Q: What does B2GP-PLYP-D3(BJ)//ωB97X-D3(BJ) give for gaseous SnMe3(OCH2CF3) (name: trimethyl(2,2,2-trifluoroethoxo)tin) (remark: not checked against measurements; the ion is at best metastable; a dipole-bound anion wouldn't show in this basis)?
A: The electron affinity E(optimized neutral) − E(optimized anion) is -0.03 eV.

Task: estimate the HSE06 on r2SCAN geometries result for an O atom (bonded to 4 Zn; 3.68 Å from the defect) at interstitial H (charge +1; as a hydroxyl; nearest metals Zn at 2.4 Å, In at 2.5 Å, Zn at 2.6 Å, In at 2.7 Å and Zn at 2.7 Å) in amorphous In-Zn oxide (In:Zn = 1:1) (remark: such values missed their lab check; a learned potential made the glass; includes a lasting rearrangement of the glass).
Answer: ¹⁷O NMR quadrupolar coupling parameter C_Q 2.46 MHz

Q: What does B2GP-PLYP-D3(BJ)//ωB97X-D3(BJ) give for gaseous Hf(MeCp)2 (name: bis(methylcyclopentadienyl)hafnium) (remark: the singlet is spin-contaminated, so the true gap is probably about twice this; a ground state's spin is unsure)?
A: The ΔE(triplet → singlet) excluding zero-point energy is 0.03 eV.

Q: What does r2SCAN+rVV10 give for wurtzite GaN with Y on 16.7% of the cation sites ((0001) film at +3% biaxial strain, one quasi-random Ga40Y8N48 cell) (remark: not checked against measurements)?
A: The static k value perpendicular to the c-axis at fixed strain is 11.62 and the ε<sub>∥</sub>(0) for E ∥ c at fixed strain is 13.66.

Q: What does ωB97X-D3(BJ) give for gaseous Zr(NMe2)(OH)⁻ (doublet, anion of: (dimethylamido)(hydroxo)zirconium)?
A: The zero point energy (ZPE) is 2.518 eV.

Q: What does PBE0-D3(BJ)//ωB97X-D3(BJ) give for the gas-phase dissociation NiCp2 → NiCp + Cp (remark: not checked against measurements)?
A: The BDE at 0 K is 3.48 eV.

Q: What does r²SCAN give for an extra Y atom in amorphous Si4O5N2 (charge +2, mean over cells' lowest sites) (remark: a learned potential made the glass)?
A: The Bader charge on the Y atom is 2.28 e and the total magnetic moment is 1 μB.

Q: What does r²SCAN give for a Zn atom (bonded to 5 O; 2.37 Å from the defect) at interstitial H (charge +1; as a hydroxyl; nearest metals Zn at 2.3 Å, Zn at 2.4 Å, In at 2.5 Å, Ga at 2.7 Å and Ga at 3.4 Å) in low-density a-InGaZnO<sub>4</sub> model with ρ = 5.53 g·cm⁻³ (remark: such values missed their lab check; a learned potential made the glass)?
A: The ⁶⁷Zn quadrupole coupling constant (C_Q) is 13.9 MHz and the electric field gradient asymmetry parameter is 0.44.

Task: estimate the r²SCAN result for a Ga atom (bonded to 5 O; 2.47 Å from the defect) at interstitial H (charge -1; as H on metal; nearest metals Ga at 1.7 Å, In at 2.3 Å, Ga at 2.5 Å, In at 2.8 Å and In at 3.1 Å) in amorphous In-Ga-O with In:Ga = 1:5 (remark: such values missed their lab check; a learned potential made the glass; usually not the lowest form at this charge).
Answer: gallium-71 quadrupolar coupling C_Q -13.5 MHz and electric field gradient asymmetry parameter 0.63

Q: What does a mean-field microkinetic model on r2SCAN+rVV10//rev-vdW-DF2 (worse than guessing on published processes) give for thermal ALD of TiAl on Al-terminated γ-TiAl(110) from Ti(CH3)Cl3, then Al(CH3)2Cl, then H2 (doses: 10 Pa for 2 s then 100 Pa for 10 s then 100 Pa for 10 s, with 5 s purges) (remark: this model missed its lab check; growth from the precursor alone may be false; the model has no sink for the precursor's carbon, so any that stays limits growth; saturation is unsure, as dense layers rebuild the surface; the slab's lower magnetic state isn't used; no growth of TiAl, with solid C favoured; that may be false, as this functional puts deposition too far uphill; the co-reactant alone keeps depositing its own metal; the precursor alone deposits more if its residues can form a compound; not yet steady)?
A: The net growth per cycle of aluminum at a deposition temperature of 300 °C is 0.30 atoms/nm² and the net growth per cycle of titanium at a deposition temperature of 300 °C is 0.00 atoms/nm².

Task: estimate the HSE06 result for aluminum incorporated on the silicon sublattice in Si<sub>2</sub>N<sub>2</sub>O [#36] (charge 0, spin 1/2, about C1 symmetry, nucleus: O with 2 Si at 1.61 to 1.64 Å, 2.64 Å from the atom with the most spin).
Answer: oxygen-17 hyperfine interaction tensor eigenvalue closest to zero -7.12 MHz, oxygen-17 hyperfine interaction tensor eigenvalue with the middle absolute value -7.14 MHz, ¹⁷O principal hyperfine coupling constant (largest in magnitude) -21.3 MHz and core-polarisation term of the isotropic ¹⁷O HFCC 3.54 MHz

Q: What does r²SCAN give for Co at the Cu/SiO<sub>2</sub> coincidence phase boundary, (111) plane of Cu against the O-terminated (0001) plane of α-quartz SiO<sub>2</sub> (1 solute per 0.66 nm², 4:1 surface unit cell match, twist angle 0°, SiO<sub>2</sub> strain 2.8% and 2.8%) (remark: this method missed its lab check; an idealized interface, with no sites tried inside the SiO2; the conductor would break within itself first; the bare oxygen-rich face may have a lower form)?
A: The free-surface minus interface segregation energy per solute atom (Rice-Wang, negative = embrittling), with the solute on the Cu fracture surface is 0.22 eV and the segregation-induced change in ideal work of fracture per unit area, solute ending up on the Cu fracture surface is 0.05 J m⁻².